At the r2SCAN level, a Pb atom occupying a Zn lattice site (Pb_Zn) in cubic magnesium zinc selenide MgZn7Se8 in F-43m (ordered alloy, Wyckoff position 4b, coordinated by 4 Se at an average distance of 2.47 Å) shows a Bader charge of the Pb atom in charge state +2 of 1.03 e, a Bader charge of the Pb atom in charge state +1 of 0.94 e and a Bader charge of the Pb atom in charge state 0 of 0.90 e.